Calculated properties

We ran RPA@r2SCAN on Fe2TlS2 in #139 and found that its E_form is -0.41 eV per atom.
We ran r2SCAN meta-GGA on copper(II) titanate (CuTiO3) in #2 and found that its maximum spin magnetic moment on a single atom is 0.633 Bohr magnetons.
We ran BEEF-vdW on RbCo3O6 in #12 ((010) plane strained biaxially by -2%) and found that its net magnetic moment μ is 0.20 μB/atom.
When Al4SnSiSe2 in I-4 is calculated with HSE06 hybrid DFT, the cell volume per atom is 25.1 Å^3/atom.
We ran r2SCAN meta-GGA on La2CoCuO6 in #148 and found that its a-axis lattice constant is 5.503 Å, its cell parameter along the c axis is 13.10 Å, its ρ_calc is 7.194 g/cm³ and its average nearest-neighbor distance is 2.020 Å.
We ran PET-OMat-S (machine-learned potential) on Sn4Si3 in #160 and found that its E_form is 0.17 eV per atom.
We ran DFT-LDA on Ta3Zn in #223 (remark: doubtful) and found that its electronic density of states near the Fermi level (within about 0.2 eV) is 1.231 states/eV per atom.
When Sn2MnSe3S3 in #8 is calculated with rVV10 (remark: without LO-TO splitting), the highest optical phonon frequency at Γ is 287 1/cm.
We ran LDA (VWN) on HgSnSeTe in Amm2 (remark: doubtful) and found that its average vF is 9.451 10⁵ m/s.
When Sc6GeC in P2/m is calculated with r2SCAN meta-GGA, the E_form is -0.28 eV per atom.
When plutonium antimonide (PuSb) in #194 is calculated with MACE-MPA-0 (machine-learned potential) (remark: without LO-TO splitting), the highest optical phonon frequency at Γ is 125 1/cm.
We ran HSE06 hybrid DFT on ZrTi3B2 in P-1 (-1.5% biaxial strain in the (100) plane) and found that its cell volume per atom is 13.5 Å^3/atom.
When 3R-tantalum(IV) selenide is calculated with r2SCAN+D3(BJ), the a-axis lattice constant is 3.447 Å, the cell parameter along the c axis is 19.30 Å, the ρ_calc is 8.497 g/cm³, the average nearest-neighbor distance is 2.591 Å, the shortest Ta–neighbor distance in the first coordination shell is 2.590 Å and the longest Ta bond length in the first coordination shell is 2.593 Å. In the lab, TaSe2 (R3m) shows a = 3.437 Å (3R) and a density of 8.6 g/cm³ (3R).
We ran PBEsol+D3(BJ) on cadmium metaborate (CdB2O4) in #87 and found that its orientationally averaged effective hole mass (harmonic average) is 1.614 m_e.
We ran PBE+U on Eu2ZnAs2 in P63mc and found that its cell volume per atom is 26.9 Å^3/atom.
When Hf3Pb in #221 is calculated with AM05, the electronic density of states near the Fermi level (within about 0.2 eV) is 0.986 states/eV per atom and the average vF is 2.993 10⁵ m/s.